DFT results

Crystal	Case	Theory	Remark	Infrared intensity per cell for polarization perpendicular to the surface [km/mol]
OH-terminated α-cristobalite SiO2(101) with 4.9 single Si-OH groups per nm²	band of the O-H stretch of weakly hydrogen-bonded OH bonded to Si (one mode per cell) at the reacting site after the step O-HfCl3* + MeNH2 → O-HfCl2(NHMe)* + HCl (earlier: HfCl4 binds at O-H and loses Cl as HCl), cell area 1.6 nm²	r2SCAN+rVV10	not checked against measurements; the product may have lower forms	77